Calculated properties

Compound	Symmetry	System	Theory	Remark	Result	expt.
non-crystalline RuO2 skin on Ru(0001) carrying 3.8 OH groups per nm² (native oxide of ruthenium, modelled)	-	bis(ethylcyclopentadienyl)ruthenium adsorbed on a full inhibitor layer of (dimethylamino)trimethylsilane (bound by SiMe3(NMe2) + H* → SiC3H9* + C2H7N; 2.5 per nm²), less one molecule per cell,, simulation cell cross-section 1.57 nm²	transition-state theory on rev-vdW-DF2//r²SCAN+rVV10	not checked against measurements; its electronic state is in doubt; one patch of a glass that a learned potential made; with estimated vibrations	Arrhenius activation energy of molecular desorption (250 °C) 0.65 eV; log10 of the rate constant of molecular desorption in s⁻¹ (150 °C) 10.5; log10 of the rate constant of molecular desorption in s⁻¹ (250 °C) 12.0; log10 of the rate constant of molecular desorption in s⁻¹ (350 °C) 13.0	-
(2,4-dimethylpentadienyl)(ethylcyclopentadienyl)ruthenium adsorbed on bare Cu(111)	-	coverage 0.67 × 10¹⁴ cm⁻², molecular state	r²SCAN+rVV10	-	shortest bond from adsorbate H to surface Cu 2.19 Å; largest change in Ru-C bond length on adsorption 0.015 Å; largest change in C-H bond length on adsorption 0.012 Å	-
ordered Hf0.5Zr0.5O2	P-1	Cu replacing Hf, chemically ordered alloy	HSE06	this method missed its lab check on levels	zero phonon line (electron capture at charge -1) 4.04 eV; relaxation energy (electron capture at charge -1) 1.17 eV; mean phonon energy (electron capture at charge -1) 60 meV; classical barrier to nonradiative capture (electron capture at charge -1) 1.75 eV; emission peak if radiative (electron capture at charge -1) 2.87 eV; emission width at 300 K (electron capture at charge -1) 0.69 eV	-
aqueous conversion of [Co(C2H3O3)(H2O)4]⁺ (octahedral, quartet, ligand bound by 1 alcohol OH and 1 carboxyl O, protonated at coordinated alcohol O) to [Co(C2H3O3)(H2O)5]⁺ (octahedral, quartet, ligand bound by 1 carboxyl O, protonated at alcohol O)	-	balanced by liquid water; ligand, in any protonation state: glycolate	PBE0-D3(BJ)/SMD//B3LYP-D4 with no outer waters	not checked against measurements	standard Gibbs energy change at 25 °C 0.0 kJ/mol	-
uncovered W(110) compared with OH/NH-terminated β-Si3N4(0001) (6.0 and 6.0 per nm² respectively)	-	initial uptake of tetrakis(dimethylamido)hafnium after the inhibitor (dimethylamino)trimethylsilane (100 Pa; a full layer wherever it stays), at 10 Pa precursor	transition-state theory on optB88-vdW//r²SCAN+rVV10 (no better than guessing on published processes)	r2SCAN+rVV10 missed its lab check on sticking probabilities; first steps on ideal surfaces, not a film's selectivity; the slab has a lower form; this approach missed its lab check on selectivity; uptake on W(110) may be too high; uptake on hydroxylated Si3N4 is rough	log10 of the uptake rate on W(110) over that on hydroxylated Si3N4 (150 °C) 2.0; log10 of the uptake rate on W(110) over that on hydroxylated Si3N4 (250 °C) 0.8; log10 of the uptake rate on W(110) over that on hydroxylated Si3N4 (350 °C) 0.1	-
single F-for-O substitution in amorphous-phase InGaZnO4	-	fourfold-coordinated O site, originally 1.86 Å from Ga, 2.17 Å from In, 2.18 and 2.19 Å from two Zn, Fermi level at the bottom of the conduction band, ½F2 and ½O2 as references	r2SCAN	a learned potential made the glass; not checked against measurements; one site in one model	formation energy (charge +1) -1.11 eV	-
diamond cubic elemental silicon	-	substitutional Ti, -1 charge state, electron spin 1/2, approximately tetragonal (D_2d) center	PBEsol on HSE06 geometries	sensitive to the k-mesh	net spin on all the Si atoms 0.58 electrons; net spin on all the Ti atoms 0.42 electrons	-
bcc Mo Σ3 (111)[1-10] symmetric tilt GB with Cu at the boundary	-	dopant on Mo site, 1.45 dopant atoms/nm²	r²SCAN + Landauer transport	this method missed its lab check on pure metals' clean boundaries; may not be converged	specific resistance added to the clean boundary's 0.001 fΩ m²; specific resistance 0.787 fΩ m²; mean electron reflection probability 48.8 %; Landauer conductance per area 0.6197 ×10¹⁵ S/m²	-
gas-phase reaction CH3C(CH3)NC(CH3)O → CH3C(CH3)NCO + CH3	-	-	rev-vdW-DF2//PBE0-D3(BJ)	-	reaction enthalpy at 298 K 288.6 kJ/mol	-
gaseous Al(CH3CH2CH2CH2)(CH3)2	-	at 10 Pa with 100 Pa N2 as the bath gas	CCSD(T)//PBE0-D3(BJ)	not checked against measurements	log10 of the equilibrium fraction of formula units that are monomers (100 °C) 0.0; log10 of the equilibrium fraction of formula units that are monomers (200 °C) 0.0; log10 of the equilibrium fraction of formula units that are monomers (300 °C) 0.0; log10 of the equilibrium fraction of formula units that are monomers (400 °C) 0.0	-
the gas-phase dissociative electron attachment e⁻ + GaH2Br → GaH2⁻ + Br	-	-	r²SCAN-D4//ωB97X-D3(BJ)	not checked against measurements	thermochemical threshold energy at 0 K 2.88 eV	-
LiTaO3	R3c	LiNbO3-type structure, in tension along [2-1-10], other stresses relaxed	r2SCAN	-	transverse strain (perpendicular to the load and to [01-10], at 10% tensile strain) -1.5 %; transverse strain (perpendicular to the load and to [01-10], at 12.5% tensile strain) -1.6 %; transverse strain (perpendicular to the load and to [01-10], at 15% tensile strain) -1.8 %	-
monoclinic HfO2	P21/c	vanadium (V, which isn't a vacancy) on Hf's site, net spin 2 μB at charge -1 and 3 μB at charge -2	HSE06	such energies were too low in their lab check	vertical photoionization energy (electron release from charge -2) 2.16 eV	-
gas-phase EI fragmentation pathway BOI + e⁻ → BO + I⁺ + 2e⁻	-	-	r²SCAN-D4//ωB97X-D3(BJ)	not checked against measurements	thermochemical threshold energy at 0 K 13.92 eV	-
Al/Sc-terminated Al3Sc(111) with adsorbed CH4	-	-	RPBE//rev-vdW-DF2	the same calculation in rev-vdW-DF2 missed its lab check	adsorption energy (negative if bound) 0.10 eV	-
MoSn2	P6_222	geometry optimized at the r²SCAN level	HSE06 + Boltzmann transport with a constant relaxation time	the same calculation in r2SCAN missed its lab check on Hall coefficients for a constant mean free path; so anisotropic that a polycrystal's value can lie far from the mean	ordinary weak-field Hall coefficient at 295 K (negative if electron-like) (field along a) 13.1 ×10⁻¹⁰ m³/C; ordinary weak-field Hall coefficient at 295 K (negative if electron-like) (field along c) -13.4 ×10⁻¹⁰ m³/C; ordinary weak-field Hall coefficient at 295 K (negative if electron-like) (averaged over directions) 4.26 ×10⁻¹⁰ m³/C	-
pristine Ag(111)	-	recoil ejection of Ag from the surface, kick along the outward normal to the Ag atom, which has 9 Ag-Ag bonds to the surface and is outermost, 0.86 nm² cell at 0 K	r2SCAN	-	mean length of its Ag-Ag bonds to the surface (before the kick) 2.89 Å; Bader charge of the kicked Ag (before the kick) -0.02 e; mean Bader charge of the Ag bonded to it (before the kick) -0.01 e	-
zinc blende carborundum	-	In replacing Si, defect charge of -1	HSE06 (partly with r²SCAN force constants) + T-matrix	not checked against measurements; the defect's scattering is probably a little low; a weak resonance can come from the cell's size; from a small supercell, whose images affect the defect strongly	resonant phonon-scattering frequency 4.4 THz	-
the reaction CH3NC(CH)O* + O* → CH3NC(C)O* + OH* on Ru(10-11)	-	-	harmonic transition-state theory on optB88-vdW//rev-vdW-DF2	the same calculation in rev-vdW-DF2 missed its lab check on barriers	log10 of the forward rate constant in s⁻¹ (200 °C, per site at unit coverages) 0.5; log10 of the forward rate constant in s⁻¹ (300 °C, per site at unit coverages) 2.7; log10 of the forward rate constant in s⁻¹ (400 °C, per site at unit coverages) 4.3; log10 of the backward rate constant in s⁻¹ (300 °C, per site at unit coverages) 4.6	-
In-Ga-Zn oxide (amorphous, 1:2:1 metal atomic ratio)	-	Zn atom (bonded to 5 O; 2.50 Å from the defect) at interstitial H (charge +1; as a hydroxyl; nearest metals Zn at 2.4 Å, Zn at 2.5 Å, Zn at 2.7 Å, Ga at 3.1 Å and Ga at 3.1 Å)	LAK on r²SCAN geometries	such values missed their lab check; a learned potential made the glass	quadrupole coupling C_Q of ⁶⁷Zn 14.4 MHz	-
single Li atom on freestanding 1T-HfS2 monolayer with two S vacancies at nearest sites on opposite faces	-	-	HSE06+rVV10 on r²SCAN+rVV10 geometries	the same calculation in r2SCAN+rVV10 missed its lab check; a site away from the opening is lower	binding energy (at its deepest site, against the free atom, positive if bound) 2.79 eV; energy relative to an adatom on the pristine sheet (at its deepest site) -0.04 eV	-
HfO2 on InGaZn4O7 (both amorphous)	-	Hf atom (bonded to 6 O at 1.98 to 2.20 Å; 1.7 Å into the amorphous HfO2 from the interface) in a stack	r²SCAN ΔSCF on HSE06 geometries	atoms' shifts narrowly missed their lab check; one small model of the interface; the frozen core made Hf's shifts 21% too large in test molecules	core-level Hf 4f binding-energy shift (relative to the mean line inside the amorphous HfO2) -0.10 eV	-
zinc blende gallium monoarsenide	F-43m	Cu interstitial defect	r²SCAN with HSE06 band edges + a hydrogenic model with r²SCAN's band mass	a lower state may be missing; spin-orbit coupling matters here, and is left out; less sure for a partly filled d or f shell	transition level above valence band (+1/0) 1.35 eV; transition level below conduction band (+1/0) 0.01 eV	GaAs (F-43m): defect level below the conduction band = 0.07 eV (for Cu, single donor, interstitial), defect level below the conduction band = 0.07 eV (for Cu, interstitial, single donor)
an isolated pair of neutral Sr and Sn atoms	-	lowest electronic state found	scalar-relativistic r²SCAN	-	energy of the next electron configuration found above the lowest (0.3 Å apart) 0.41 eV; energy of the next electron configuration found above the lowest (0.35 Å apart) 0.42 eV; energy of the next electron configuration found above the lowest (0.4 Å apart) 0.47 eV; energy of the next electron configuration found above the lowest (0.45 Å apart) 0.05 eV; energy of the next electron configuration found above the lowest (0.5 Å apart) 0.35 eV; energy of the next electron configuration found above the lowest (0.7 Å apart) 0.09 eV	-
crystalline Rh	Fm-3m	etch reaction Rh(s) + Hacac(g) → Rh(acac)(g) + 0.5 H2(g)	r²SCAN+rVV10	another spin state is close in energy	overall reaction energy per atom removed 4.23 eV	-
(2×2)-O_fcc/Ir(111) at θ_O = 0.25	-	I atom (in HfI3; bonded to Hf) of reacted HfI4 (split into HfI3 (on Ir and O) and I (on Ir)), adsorbate coverage of 0.98 per nm²	r²SCAN ΔSCF on r²SCAN+rVV10 geometries	not checked against measurements; other products may be lower; a charge-transfer final state, so the main line may lie higher	core-level I 3d5/2 binding-energy shift (relative to I bonded to Hf in gaseous HfI4, after adding the adsorbate-free surface's work function) -1.86 eV; final-state (screening) part of the I 3d5/2 shift (relative to I bonded to Hf in gaseous HfI4, after adding the adsorbate-free surface's work function) -1.54 eV	-
OH-terminated amorphous SiO2 (4.1 OH nm⁻²)	-	reaction [C5H9O2]* + MoO2Cl2 → Cl* + [C5H9O2]MoO2Cl at a full inhibitor layer of pivalic acid (bound by tBuCOOH + OH* → C5H9O2* + H2O; 2.8 per nm²), simulation cell cross-section 1.45 nm²	optB88-vdW//r²SCAN+rVV10	not checked against measurements; one patch of a glass that a learned potential made; the slab has a lower form	transition-state energy (relative to the separated reactants) 1.07 eV; activation barrier (from the adsorbed state) 1.80 eV; reaction energy (from the separated reactants to the separated products) 1.61 eV	-
w-aluminium nitride	-	pair made of C replacing N and B replacing Al, charge -1, atom: C with 1 B at 1.63 Å and 3 Al at 1.94 to 1.95 Å, part of the defect	PBEsol ΔSCF on r²SCAN geometries	such values missed their lab check	core-level C 1s binding-energy shift (relative to C on N's site at charge -1) 0.46 eV	-
In-Zn-O in the amorphous phase (In:Zn at. ratio 1:1)	-	O atom (bonded to 3 In at 2.09 to 2.12 Å), no defects, quench #2	r2SCAN	such values missed their lab check; a learned potential made the glass	quadrupole coupling C_Q of ¹⁷O 4.32 MHz; field-gradient asymmetry η 0.53	-
gaseous AsCl3	-	name: arsenic trichloride	ωB97M-V//ωB97X-D3(BJ)	not checked against measurements	adiabatic ionization energy 10.36 eV; adiabatic electron affinity 1.77 eV; anion vertical detachment energy 3.92 eV	-
step c-[C(CH3)(SiI3)CHCHCHCH](ad) → c-[C(CH3)(SiI2)CHCHCHCH](ad) + I(ad) on the Si-terminated (011) facet of PtSi (b < a < c)	-	-	rev-vdW-DF2	-	Si-I distance in the transition state (breaking bond) 2.88 Å; magnitude of the transition state's imaginary frequency (rigid slab) 37 cm-1; net Bader charge on the adsorbate in the transition state -1.47 e; zero-point correction to the forward barrier -0.04 eV	-
3R-moly disulfide	-	C replacing Mo, using elemental reference phases for the atomic chemical potentials	rev-vdW-DF2 with HSE06 band edges	not checked against measurements	formation energy with Fermi level in mid gap 7.38 eV; most stable charge with Fermi level in mid gap -1 e	-